According to PBE0, P substituting for N (next to 1 C) in MnC4N6 [P42/mnm] (1 in 24) (remark: not the ground state) has a computed largest eigenvalue gap in the neighborhood of the Fermi level of 4.467 eV, a computed energy separation between the highest filled and lowest empty states of 4.467 eV, a net spin magnetisation per cell of 20 μ_B and a largest on-site spin moment of 4.449 μ_B.
According to DFT (r2SCAN), a 2D sheet of VSb₃Se₈ [R3̄m] (1 layer) (remark: doubtful) has a spin polarization near the Fermi level of -3.34 %.